## wurtzite ZnO, stress-free
r2SCAN+rVV10 results
cell parameter a: 3.225 Å
lattice constant c: 5.197 Å

## a-In-Zn-O (cation ratio In:Zn = 1:3), O atom (neighbours Zn at 1.93 Å (which has 4 O), Zn at 1.94 Å (4 O), Zn at 1.97 Å (4 O), Zn at 1.97 Å (4 O); 2.82 Å from the defect) at an O vacancy (charge 0; the missing O was bonded to 1 In and 3 Zn; nearest metals Zn at 1.7 Å, In at 1.9 Å, Zn at 2.1 Å, Zn at 2.4 Å and Zn at 3.2 Å)
r²SCAN results
remark: not checked against measurements; a learned potential made the glass; it may ionize in a larger cell; with the core hole its sign may differ
initial-state O 1s core-level shift (CLS) from the mean O binding energy in the defect-free film: 0.09 eV
O 1s BE shift (initial state only, same atom, defective minus pristine): 0.37 eV

## amorphous HfO2 with 6.7 OH/nm², reaction [C4H9S]* + HfCp(NMe2)3 → NMe2* + [C4H9S]Hf(C5H5)(NMe2)2 (HfCp(NMe2)3 = (cyclopentadienyl)tris(dimethylamido)hafnium) at a full inhibitor layer of butanethiol (bound by BuSH + OH* → C4H9S* + H2O; 3.3 per nm²), less one molecule per cell,, 1.19 nm² supercell, gas pressure 10 Pa
transition-state theory on HSE06-D3(BJ)//r2SCAN+rVV10 results
remark: not checked against measurements; from a constrained structure, not a true saddle; one patch of a glass that a learned potential made; the constraint may raise the top; the products lie above the transition state; with estimated vibrations
base-10 logarithm of the unimolecular rate constant from the adsorbed state in s⁻¹ at 250 °C: -1.5

## bare (110) face of tungsten, reaction Mo(cht)(CO)3 → C10H7MoO3* + H* (by C-H scission; Mo(cht)(CO)3 = tricarbonyl(cycloheptatriene)molybdenum) at a full inhibitor layer of 3-hexyne (bound by hexyne → C6H9* + ½ H2; 3.4 per nm²), 1.48 nm² supercell, gas pressure 10 Pa
transition-state theory on optB88-vdW//r2SCAN+rVV10 results
remark: not checked against measurements; from a constrained structure, not a true saddle; the top may be a constrained point on the way into the layer; with estimated vibrations
base-10 logarithm of the unimolecular rate constant from the adsorbed state in s⁻¹ at 250 °C: -23.7

## N2H4 adsorbate on a bare silicon (100) substrate, p(2×2) buckled-dimer surface, molecular adsorption, coverage 0.85 nm⁻²
r2SCAN+rVV10 results
remark: at best metastable, as a reacted form is lower in r2SCAN+rVV10
deformation energy of the substrate: 0.20 eV
adsorbate strain energy (distortion/interaction analysis): 0.14 eV
E_int between the deformed adsorbate and surface: -2.23 eV
Ec^nl contribution to E_ads: -0.17 eV
adsorption ΔZPE: 0.10 eV
top harmonic vibrational wavenumber of the adsorbate: 3434 1/cm

## CuAu-ordered GaAlAs2 in P-4m2, interstitial Li, an ordered alloy, in the growth that favours it most, with chemical potentials relative to the elements of -0.87 eV for Li
r2SCAN with HSE06 band edges results
remark: a lower state may be missing; not checked against measurements
formation energy (charge +1, Fermi level at VBM): -0.47 eV
formation energy ΔEf with the Fermi level at the center of the bandgap: 0.46 eV

## H at an interstitial site in amorphous Ga-Zn oxide (Ga:Zn = 1:2 at. ratio), structure 6, 156 atoms per cell
r2SCAN + transition-state theory results
remark: a learned potential made the glass; the activation energy is too high, to judge by measurements; a lower path may be missing
log10(D [cm²/s]) (q = +1, T = 100 °C): -16.3
log10(D [cm²/s]) (q = +1, T = 200 °C): -13.0
log10(D [cm²/s]) (q = +1, T = 300 °C): -10.8
log10(D [cm²/s]) (q = +1, T = 400 °C): -9.3

## InF3 (01-12), reaction In* + 3 F* + HBr(g) → In vacancy + InF2Br(g) + HF(g) at a top In atom (originally bonded to 6 F), cell area 1.17 nm²
HSE06-D3(BJ)//r2SCAN+rVV10 results
remark: r2SCAN+rVV10 missed its lab check on which materials etch
net reaction energy per atom removed: 3.89 eV